Calculated properties

F/Si₃Ge₃/H at an electron sheet density of 6×10¹² cm⁻² / our DFT code (LDA, rigid bands) / Stark-effect gap shift ΔE_g: -176 meV
Cl|Ge2Si4|H at +1% strain with 25×10¹² electrons per cm² / Quantum ESPRESSO (PBE, charged gate) / Stark-effect gap shift ΔE_g: 189 meV / capacitance-equivalent SiO₂ thickness: 1.65 nm
CN|Si4|CN at −0.48% strain with 25×10¹² holes per cm² / VASP (PBE, rigid bands) / Stark-effect gap shift ΔE_g: -36 meV / gate bias voltage: -6.38 V / capacitance-equivalent SiO₂ thickness: 1.82 nm